First-principles data

r2SCAN run on Y3PdAg2 [P4/mmm] finished: mean atomic volume = 23.0 Å³ per atom
r2SCAN run on zinc-blende AlP [F-43m], iridium replacing aluminum (IrAl), 1 of 27 replaced (remark: doubtful) finished: total spin magnetic moment of the cell = 0.250 Bohr magnetons, maximum local spin moment = 0.080 Bohr magnetons
LDA run on Y5W2S12 [C2/m] (remark: doubtful: a missing or small moment may come from starting with too little spin, or none) finished: DOS near EF (about ±0.4 eV) = 0.276 states/eV per atom
PBEsol run on CoIn2(101) surface [I4/mcm], 8.4 Å thick film finished: workfunction = 4.38 eV
PBEsol run on WOs2Sn [P4/mmm] finished: mean atomic volume = 15.8 Å³ per atom
optB88-vdW run on Sc6AsP2Sb3 [C2/m] (remark: doubtful: it includes the strain energy of another functional's geometry) finished: E_form = -1.25 eV per atom
r2SCAN run on BaMgAgGe2(100) surface [I-4m2], 4.5 Å thick film finished: workfunction = 2.76 eV
optB86b-vdW run on Y2Sc4InGaC2 [I4/mmm] finished: mean atomic volume = 19.7 Å³ per atom
BEEF-vdW run on LaCuW2O8 [P-1], phosphorus replacing oxygen (PO) (site 7 of 8), 1 of 16 replaced finished: total spin magnetic moment of the cell = 1 Bohr magnetons, maximum local spin moment = 0.286 Bohr magnetons
SOGGA run on Ba3Hf2VO9 [P-3m1], neutral vacant oxygen site (Va_O) (next to 2 Hf), 30-atom host supercell (remark: doubtful) finished: DOS near EF (about ±0.4 eV) = 0.285 states/eV per atom
SevenNet-l3i5 (machine-learned potential) run on Ni2In3Sn [Pn-3m] finished: G_VRH = 23.28 GPa, Young's modulus (Voigt–Reuss–Hill average) = 63.54 GPa, largest normal-mode wavenumber at the simulation cell's Brillouin-zone center = 154.9 cm⁻¹, enthalpy of mixing ΔH_mix from the Fm-3m end members NiSn2 and NiIn2 = -36.02 meV/atom, Poisson's ratio νH in the Hill approximation = 0.365, polycrystalline longitudinal sound velocity = 3.703 km/s
LDA run on Ga2Se3 [C2/m], two-dimensional crystal, 1 layer thick finished: hole eff. mass (directional harmonic avg.) = 0.355 mₑ
HSE06 run on BaIn3Bi2 [C2/m], (001) surface, 7.9 Å film finished: theoretical energy band gap = 0.00 eV
rVV10 run on Ti4Ni3 [R-3] finished: DOS near EF (about ±0.4 eV) = 1.334 states/eV per atom
HSE06 run on TaNb3C2(100) surface [Pmn21], 6.1 Å thick film (remark: doubtful: it includes the strain energy of another functional's geometry) finished: surface energy = 3.54 J/m²
v2-sregTM run on Hf2GaN(10-10) surface [P63/mmc], 13.8 Å thick film finished: DOS near EF (about ±0.2 eV) = 0.505 states/eV per atom